r2SCAN predicts that intermetallic Ba$_{2}$RhPd$_{3}$In$_{4}$ [P$\bar{4}$m2, #115] has a bulk resistivity times mean free path along the axis where the product is largest of 41.0 ×10⁻¹⁶ Ω m².
r2SCAN predicts that intermetallic V$_{2}$CoIr$_{9}$ [P4/mmm, #123] has a bulk resistivity times mean free path along the axis where the product is largest of 24.4 ×10⁻¹⁶ Ω m².
r2SCAN gives intermetallic Ca$_{3}$Pd$_{4}$Ga$_{7}$ [C2/m, #12] a bulk resistivity times mean free path along the axis where the product is largest of 31.0 ×10⁻¹⁶ Ω m².
r2SCAN predicts that CuZn3 [Cmcm] has a bulk resistivity times mean free path along the axis where the product is largest of 9.27 ×10⁻¹⁶ Ω m².
r2SCAN gives the magnesium silver germanide Mg$_{5}$Ag$_{4}$Ge [P4/mmm, #123] a bulk resistivity times mean free path along the axis where the product is largest of 16.2 ×10⁻¹⁶ Ω m².
r2SCAN gives Ba2Pd5Sb [I4mm] a bulk resistivity times mean free path along the axis where the product is largest of 66.7 ×10⁻¹⁶ Ω m².
r2SCAN gives Nb3Ni [Cmmm] a bulk resistivity times mean free path along the axis where the product is largest of 11.1 ×10⁻¹⁶ Ω m².
r2SCAN gives intermetallic GdPtSn [P$\bar{6}$2m, #189] a bulk resistivity times mean free path along the axis where the product is largest of 60.2 ×10⁻¹⁶ Ω m² and a spin polarisation of the current of -3 %.
r2SCAN predicts that the nickel zinc antimonide Ni$_{3}$Zn$_{2}$Sb [P$\bar{3}$m1, #164] has a bulk resistivity times mean free path along the axis where the product is largest of 9.76 ×10⁻¹⁶ Ω m².
r2SCAN predicts that FePd6Te [P4/mmm] has a bulk resistivity times mean free path along the axis where the product is largest of 17.6 ×10⁻¹⁶ Ω m² and a spin polarisation of the current of 19 %.
r2SCAN gives intermetallic La$_{5}$RuPb$_{3}$ [P6$_{3}$/mcm, #193] a bulk resistivity times mean free path along the axis where the product is largest of 65.8 ×10⁻¹⁶ Ω m².
r²SCAN+rVV10 predicts that Ba$_{6}$Pt$_{2}$IBr$_{3}$ [C2/m, #12] has a bulk resistivity times mean free path along the axis where the product is largest of 370 ×10⁻¹⁶ Ω m².
r2SCAN predicts that YMg3Ru [P21/m] has a bulk resistivity times mean free path along the axis where the product is largest of 23.9 ×10⁻¹⁶ Ω m².
r2SCAN predicts that intermetallic SrPdPtIn$_{2}$ [P4/nmm, #129] has a bulk resistivity times mean free path along the axis where the product is largest of 30.0 ×10⁻¹⁶ Ω m².
r2SCAN gives intermetallic Y$_{2}$ZrCo$_{9}$ [R$\bar{3}$m, #166] a bulk resistivity times mean free path along the axis where the product is largest of 16.2 ×10⁻¹⁶ Ω m² and a spin polarisation of the current of 58 %.
r2SCAN predicts that Y2MnIr3Ge4 [P-4m2] has a bulk resistivity times mean free path along the axis where the product is largest of 47.7 ×10⁻¹⁶ Ω m².
r2SCAN gives Eu$_{2}$P$_{3}$N$_{7}$ [P$\bar{4}$2$_{1}$m, #113] a bulk resistivity times mean free path along the axis where the product is largest of 259 ×10⁻¹⁶ Ω m² and a spin polarisation of the current of 100 %.
r2SCAN predicts that the manganese ruthenium arsenide MnRuAs [Pnma, #62] has a bulk resistivity times mean free path along the axis where the product is largest of 477 ×10⁻¹⁶ Ω m².
r2SCAN gives ErFe4Al9Si6 [P42/nmc] a bulk resistivity times mean free path along the axis where the product is largest of 465 ×10⁻¹⁶ Ω m².
r2SCAN gives intermetallic NbW$_{5}$ [Cmmm, #65] a bulk resistivity times mean free path along the axis where the product is largest of 11.1 ×10⁻¹⁶ Ω m².
r2SCAN gives intermetallic CaMgAg$_{4}$ [P6/mmm, #191] a bulk resistivity times mean free path along the axis where the product is largest of 17.6 ×10⁻¹⁶ Ω m².
r2SCAN gives Rh3Zn [Cmmm] a bulk resistivity times mean free path along the axis where the product is largest of 7.28 ×10⁻¹⁶ Ω m².
r2SCAN predicts that Ca2PtIn6 [P-3m1] has a bulk resistivity times mean free path along the axis where the product is largest of 17.4 ×10⁻¹⁶ Ω m².
r2SCAN predicts that Sc2GaAl [P4/mmm] has a bulk resistivity times mean free path along the axis where the product is largest of 19.8 ×10⁻¹⁶ Ω m².